According to PET-OMat-S (machine-learned potential), LiCuClBr (space group Pm) (1 + 1 superlattice) has a θD from the mean sound velocity of 195.7 K.
According to PET-OMAD-S (machine-learned potential), ZrVRe (space group Imma) has a θD from the mean sound velocity of 261.9 K.
At the PET-OMat-S (machine-learned potential) level, PbGePAs (space group Cm) shows a θD from the mean sound velocity of 190.5 K.
At the SevenNet-0 (machine-learned potential) level, Ta3Nb3As2P4 (space group Imm2) (1 + 1 superlattice) shows a θD from the mean sound velocity of 339.9 K.
According to GGA-PBEsol, PdAs2 (space group C2/c) has a θD from the mean sound velocity of 300.1 K.
At the MACE-MPA-0 (machine-learned potential) level, Ge2SiCAs4O2 (space group P1) (m/n superlattice, m = 1, n = 1) shows a θD from the mean sound velocity of 247.8 K.
According to MACE-MPA-0 (machine-learned potential), ordered Ta0.5Nb0.5C (space group Pmm2) has a θD from the mean sound velocity of 426.1 K.
At the PET-OMat-S (machine-learned potential) level, Ti2ZrHfSi4 (space group Pm) (m/n superlattice, m = 1, n = 1) shows a θD from the mean sound velocity of 503.4 K.
According to MACE-MPA-0 (machine-learned potential), MoWP2Sb2 (space group Cm) has a θD from the mean sound velocity of 316.8 K.
According to PET-OMAD-S (machine-learned potential), Zn2Cd2S2TeSe (space group Fmm2) (1 + 1 superlattice) has a θD from the mean sound velocity of 228.1 K.
At the PET-OMat-S (machine-learned potential) level, SnAlZr3Hf3 (space group R3) (m/n superlattice, m = 1, n = 1) shows a θD from the mean sound velocity of 263.5 K.
According to GGA-PBEsol, Ba2F2BrCl (space group P21/m) (m/n superlattice, m = 2, n = 2) has a θD from the mean sound velocity of 230.6 K.
At the PET-OMAD-S (machine-learned potential) level, Hf4CN3 (space group C2/m) shows a θD from the mean sound velocity of 505.2 K.
At the MACE-MPA-0 (machine-learned potential) level, Fe2PdPtNi4 (space group Pmm2) (1 + 1 superlattice) shows a θD from the mean sound velocity of 416.0 K.
At the MACE-MPA-0 (machine-learned potential) level, Bi8AuPd (space group C222) shows a θD from the mean sound velocity of 97.46 K.
At the PET-OMAD-S (machine-learned potential) level, ZrSnS3Te (space group P1) (1 + 1 superlattice) shows a θD from the mean sound velocity of 133.8 K.
According to SevenNet-0 (machine-learned potential), NbTaAsP (space group Cm) (m/n superlattice, m = 1, n = 1) has a θD from the mean sound velocity of 338.4 K.
According to rigid-ion Morse (force field), SnZrSrBaO6 (space group P4mm) (m/n superlattice, m = 1, n = 1) has a θD from the mean sound velocity of 541.0 K.
At the PET-OMat-S (machine-learned potential) level, ordered AlSb0.5As0.5 (space group Pmc21) (m/n superlattice, m = 1, n = 1) shows a θD from the mean sound velocity of 318.2 K.
At the MACE-MPA-0 (machine-learned potential) level, PtPdGe2 (space group Pmc21) shows a θD from the mean sound velocity of 255.3 K.
At the WC level, ordered AlP0.5As0.5 (space group R3m) shows a θD from the mean sound velocity of 442.5 K.
According to PET-OMat-S (machine-learned potential), Ni2PtPdGe4 (space group Pm) (m/n superlattice, m = 1, n = 1) has a θD from the mean sound velocity of 307.2 K.
According to PET-OMat-S (machine-learned potential), CrVW2N4 (space group P2/m) (m/n superlattice, m = 1, n = 1) has a θD from the mean sound velocity of 688.4 K.
According to MACE-MPA-0 (machine-learned potential), ordered LaBr1.5Cl1.5 (space group P-6) (m/n superlattice, m = 1, n = 1) has a θD from the mean sound velocity of 202.5 K.
At the SevenNet-l3i5 (machine-learned potential) level, FeScBi2O6 (space group R3) (m/n superlattice, m = 1, n = 1) shows a θD from the mean sound velocity of 343.0 K.